{"compound": "indium(II) oxide", "space_group": "R-3m", "method": "DFT (PBEsol)", "E_form [eV atom⁻¹]": -1.28}
{"compound": "Cu2O3", "space_group": "Fdd2", "system": "(111) surface", "method": "r2SCAN meta-GGA", "specific surface energy [J/m^2]": 0.88}
{"compound": "Al2SbAs", "space_group": "I-42d", "system": "(102) surface", "method": "r²SCAN+rVV10", "specific surface energy [J/m^2]": 0.85}
{"compound": "Be6GeO8", "space_group": "P-42m", "method": "HSE06 hybrid DFT", "calculated minimum direct band gap [eV]": 6.87}
{"compound": "ScGeSbTe4", "space_group": "Pnma", "system": "temperature: 300", "method": "Boltzmann equation in r²SCAN", "BTE-calculated mean phonon thermal conductivity κph at room temperature using the r²SCAN functional [W m-1 K-1]": 1.19, "lattice thermal conductivity along the least conductive direction at room temperature (BTE, r2SCAN) [W m-1 K-1]": 0.80, "lattice thermal conductivity anisotropy ratio κ_max/κ_min at room temperature (BTE, r2SCAN)": 2.45, "r2SCAN Boltzmann-equation mean phonon linewidth relative to frequency at room temperature [%]": 2.26, "relative coherence contribution to the lattice thermal conductivity at room temperature (BTE, r2SCAN) [%]": 14.09}
{"compound": "Rh4PbBi3", "space_group": "P-6m2", "method": "DFT (PBEsol)", "net magnetic moment μ [Bohr magnetons per atom]": 0.00}
{"compound": "Pd3ZnAl2", "space_group": "Pmma", "method": "r2SCAN meta-GGA", "E_form [eV atom⁻¹]": -0.80}
{"compound": "In2ScS4", "space_group": "Imma", "system": "spin-orbit: if heavy", "method": "r2SCAN meta-GGA", "logarithmic moment ω_log of the Eliashberg spectral function at the r2SCAN level, after any spin-orbit correction [meV]": 11.5, "London magnetic penetration depth of the defect-free crystal (r2SCAN plus any SOC correction) [nm]": 100, "coherence length ξ of the defect-free superconductor from r2SCAN, with any correction for spin-orbit interaction [nm]": 24, "relative width of the superconducting gap distribution on the Fermi surface in r2SCAN, with any spin-orbit coupling correction [%]": 61, "λ⟨ω²⟩ (r2SCAN, with any SOC correction) [meV²]": 330}